{"compound": "Ga₂SbSe", "space_group": "C2/m, No. 12", "method": "HSE06", "computed band gap [eV]": 0.0}
{"compound": "CrSbF6", "space_group": "R-3", "system": "+4.5% shear strain between [1-100] and [0001]", "method": "DD-r2SCANH", "remark": "doubtful: the k-points may have missed a band edge, or a crossing of bands", "computed band gap [eV]": 5.9}
{"compound": "ordered Ga₀.₅Al₀.₅As", "space_group": "Pmm2, No. 25", "system": "constrained to the GaAlP₂ lattice", "method": "HSE06", "computed band gap [eV]": 1.8}
{"compound": "NbNi₃", "space_group": "Fmmm, No. 69", "method": "LDA (VWN)", "computed band gap [eV]": 0.0}